compound; space group; case; functional; remark; result
K2CaMgAs2; P-4m2; -; N12; without LO-TO splitting; highest optical phonon frequency at Γ 248 1/cm
Ba2SrH3O3Br3; R3; -1% [11-20] uniaxial strain; r²SCAN; -; static dielectric constant ε_0 8.8
GeSnSeTe; R-3m; -; PET-OMat-S (machine-learned potential); -; lowest zone-center optical phonon frequency (negative if imaginary) -78.80 1/cm
KHgBiBr3Cl3; P1; -; r²SCAN; -; electron band mass 0.84 m_e
Ga4NP2As; Cm; biaxially strained by -1.2% in the (001) plane; SevenNet-0 (machine-learned potential); without LO-TO splitting; highest optical phonon frequency at Γ 385 1/cm
Pd4Pt2Ge3; Amm2; -; r²SCAN; -; mean Pd–neighbor distance (10 nearest neighbors) 2.786 Å
CaMg2Cu2; I4/mmm; -; LDA; -; density of electronic states g(E) within roughly 0.2 eV on either side of the Fermi level 0.484 states/eV per atom
YNiSi; P-6m2; -; GGA-PBEsol; -; "elastic constant C13 93.17 GPa; elastic constant C33 98.45 GPa; elastic constant C44 66.98 GPa; intraband plasma frequency ω_p (isotropic average) 4.853 eV; Drude plasma frequency for light polarized in the basal plane 4.514 eV; ħω_p,c 5.468 eV"
sodium cadmium orthophosphate (NaCdPO4); I-4; biaxially strained by -1.5% in the (100) plane; GGA-PBEsol; -; static dielectric constant ε_0 6.0
Li3AgBr2; I4/mmm; -; HSE; -; calculated electronic band gap 0.42 eV
Sb4Se3; R-3m; +2% [1-100] uniaxial strain; rev-vdW-DF2; -; calculated electronic band gap 0.00 eV
MnCoNiIn; F-43m; -; PET-OMat-S (machine-learned potential); -; "longitudinal wave speed c_L in a polycrystal 5.047 km/s; S-wave velocity of the polycrystalline material 2.607 km/s; θ_D^el 363.8 K"
Rb4IBr3F4; Amm2; -; AM05; doubtful: it includes the strain energy of another functional's geometry; formation energy -1.80 eV per atom
V2Ni3; I4/mmm; -; GGA-PBEsol; -; formation energy -0.19 eV per atom
MgLuZn; P-62m; -; LDA; -; density of electronic states g(E) within roughly 0.2 eV on either side of the Fermi level 0.676 states/eV per atom
rubidium orthovanadate (Rb3VO4); P-43m; -; GGA-PBEsol; -; average volume per atom 22.2 Å^3/atom
Rb3Al2GaBi3H3; R3; +2% [1-100] uniaxial strain; GGA-PBEsol; -; average volume per atom 27.5 Å^3/atom
W2RuNi; Pmm2; -; HSE; -; calculated electronic band gap 0.00 eV
BiTe2; P-1; -; HSE06+D3(BJ); -; calculated electronic band gap 0.00 eV
Ga4PSb3; R3m; -; rMS-RPBEl; -; density of electronic states g(E) within roughly 0.2 eV on either side of the Fermi level 0.036 states/eV per atom
HgGaBr4; P-1; at 3 gigapascals; HSE06+D3(BJ); -; calculated E_g (direct) 3.414 eV
Fe2Pd; Fd-3m; -; PBEsol+SOC; -; magnetic moment 1.62 μB/atom
Ba2GaO4; I4/mmm; -; HSE; -; calculated electronic band gap 0.00 eV
HgZn3S2Te2; R3m; -; vdW-DF3-opt2; -; average volume per atom 25.5 Å^3/atom